First-principles data

crystal  space group  case  method  result
ZnAuMg$_2$Ba  I4mm  -  r2SCAN+rVV10  N(E) within ~0.2 eV of E$_F$ 0.658 states/eV per atom
Ga$_5$PBi$_3$Sb  R3m  -  N12  N(E) within ~0.2 eV of E$_F$ 0.124 states/eV per atom
Mg2La2Pd  I4/mmm  -  SCAN  N(E) within ~0.2 eV of E$_F$ 0.807 states/eV per atom
Zn$_3$CuTe$_4$  P$\bar{4}$3m  (110) biaxial strain, ε = -1%  r2SCAN  N(E) within ~0.2 eV of E$_F$ 0.490 states/eV per atom; energy difference ΔE with respect to the unstrained lattice 1.387 meV atom⁻¹; mean in-plane stress (negative in compression) -0.847 GPa
V$_2$Nb$_2$TiN$_5$  P3m1  -  HSE06  N(E) within ~0.2 eV of E$_F$ 0.186 states/eV per atom
Nb$_2$PdSe$_6$  C2/m  in the unit cell of PdNb$_2$S$_6$  HISS  N(E) within ~0.2 eV of E$_F$ 0.116 states/eV per atom
Ti$_2$Ta$_2$CN  P$\bar{3}$m1  -  WC  N(E) within ~0.2 eV of E$_F$ 0.705 states/eV per atom
VB (vanadium monoboride)  Cmcm  in the unit cell of TiB  revTPSS  N(E) within ~0.2 eV of E$_F$ 0.387 states/eV per atom; ⟨v$_F$⟩ 3.332 10⁵ m/s